Computed values

Q: What does LAK on r²SCAN geometries give for a Ga atom (neighbours O at 1.82, 1.82, 1.84 and 1.93 Å; nearest metal Ga at 3.27 Å; 2.44 Å from the defect) at interstitial H (charge +1; as a hydroxyl; nearest metals Ga at 2.4 Å, Ga at 2.7 Å, Ga at 2.7 Å, Ga at 3.4 Å and In at 3.5 Å) in amorphous 2:3:1 indium-gallium-zinc oxide (remark: such values missed their lab check; a learned potential made the glass)?
A: The ⁷¹Ga quadrupolar coupling constant C_Q is 16.6 MHz and the ηQ is 0.44.

Task: estimate the HSE06 on r²SCAN geometries result for a Ga atom (bonded to 5 O; 3.92 Å from the defect) at an O vacancy holding one H (charge +1; as H on metal; the missing O was bonded to 2 Ga; nearest metals Ga at 1.8 Å, Ga at 2.4 Å, Zn at 2.7 Å, Ga at 2.9 Å and Zn at 3.0 Å) in amorphous In-Ga-Zn oxide (In:Ga:Zn = 1:4:1) (remark: such values missed their lab check; a learned potential made the glass; the sign means little, as η is near 1).
Answer: ⁷¹Ga quadrupolar coupling constant C_Q 20.8 MHz

Task: estimate the DFT (r2SCAN) result for a Ga atom (bonded to 4 O at 1.80 to 1.92 Å) in amorphous gallium zinc oxide with an atomic Ga:Zn ratio of 2:1 (defect-free, quenched sample 6) (remark: such values missed their lab check; a learned potential made the glass).
Answer: ⁷¹Ga quadrupolar coupling constant C_Q -23.3 MHz and ηQ 0.24

Q: What does DFT (r2SCAN) give for a Ga atom (bonded to 5 O; 3.85 Å from the defect) at an O vacancy (charge +2; the missing O was bonded to 3 Ga; nearest metals Ga at 2.4 Å, Ga at 2.5 Å, Ga at 2.7 Å, Ga at 3.1 Å and Ga at 3.7 Å) in amorphous Ga2O3 (remark: such values missed their lab check; a learned potential made the glass; includes a lasting rearrangement of the glass)?
A: The ⁷¹Ga quadrupolar coupling constant C_Q is 10.6 MHz and the ηQ is 0.46.

Q: What does HSE06 on r²SCAN geometries give for a Ga atom (bonded to 4 O; 2.73 Å from the defect) at an O vacancy with one H 3.9 Å away (charge +1; as H on metal; the missing O was bonded to 3 Ga; the metals nearest to the vacant site are Ga at 1.8 Å, Ga at 2.1 Å, Ga at 2.4 Å, Ga at 2.9 Å and Ga at 3.2 Å) in amorphous gallium zinc oxide with an atomic Ga:Zn ratio of 5:1 (remark: such values missed their lab check; a learned potential made the glass; the sign means little, as η is near 1)?
A: The ⁷¹Ga quadrupolar coupling constant C_Q is -13.8 MHz.

Task: estimate the HSE06 on r²SCAN geometries result for a Ga atom (bonded to 4 O; 3.57 Å from the defect) at interstitial H (charge -1; as H on metal; nearest metals Ga at 1.8 Å, In at 2.0 Å, In at 2.7 Å, Ga at 3.2 Å and In at 3.4 Å) in amorphous indium gallium oxide with an atomic In:Ga ratio of 1:2 (remark: such values missed their lab check; a learned potential made the glass; usually not the lowest form at this charge).
Answer: ⁷¹Ga quadrupolar coupling constant C_Q 16.9 MHz

Q: What does HSE06 on r²SCAN geometries give for a Ga atom (with a share of the trapped electrons; neighbours O at 1.81, 1.86 and 1.88 Å; nearest metal Zn at 2.60 Å; 1.24 Å from the defect) at an O vacancy (charge 0; the missing O was bonded to 2 Ga and 1 Zn; nearest metals Ga at 1.2 Å, Ga at 1.6 Å, Zn at 2.1 Å, Zn at 2.8 Å and Ga at 3.2 Å) in amorphous gallium zinc oxide with an atomic Ga:Zn ratio of 1:1 (remark: such values missed their lab check; a learned potential made the glass; the sign means little, as η is near 1)?
A: The ⁷¹Ga quadrupolar coupling constant C_Q is -12.4 MHz and the ηQ is 0.92.

Task: estimate the HSE06 on r²SCAN geometries result for a Ga atom (bonded to 4 O; 3.50 Å from the defect) at interstitial H (charge -1; as a hydroxyl; nearest metals Ga at 2.3 Å, In at 2.6 Å, In at 2.8 Å, Ga at 3.0 Å and In at 3.3 Å) in amorphous In-Ga oxide (In:Ga = 3:1) (remark: such values missed their lab check; a learned potential made the glass; the structure isn't a minimum in HSE06; it may ionize in a larger cell; metals trap two of the electrons, and in HSE06 such forms are almost never as stable as charge +1; includes a lasting rearrangement of the glass).
Answer: ⁷¹Ga quadrupolar coupling constant C_Q -11.9 MHz